First-principles data

3C-carborundum in F-43m, No. 216, Mn dopant on a Si site, 3C polytype, charge -2, spin 5/2, about Td symmetry, nucleus: Si with 4 C at 1.82 to 1.90 Å, 3.08 Å from the atom with the most spin, mean of 12 alike
functional: DFT-HSE06
remark: the isotropic part lacks core polarization
Fermi-contact hyperfine coupling a for silicon-29: -5.27 MHz
axial component b of the ²⁹Si hyperfine tensor (A∥ = a + 2b): -0.42 MHz